formula & symmetry & method & remark & E$_{form}$ [eV/atom] \\
\hline
Hf4AsC2S & P-6m2 & DFT-HSE06 & - & -1.29 \\
MoPtS3Te & P3m1 & r2SCAN+rVV10 & - & -0.46 \\
SnPt$_{2}$SSe$_{5}$ & P3m1 & DFT-r2SCAN & doubtful: it includes the strain energy of another functional's geometry & -0.43 \\
KScS$_{2}$ & R$\bar{3}$m & DFT-HSE06 & - & -1.94 \\